DFT results

R8 silicon (R-3) was studied in PBEsol, where its bulk modulus equals 86 GPa. Experiment gives it a bulk modulus of 108 GPa (Si-XII (r8), pressure derivative fixed at 5, compression).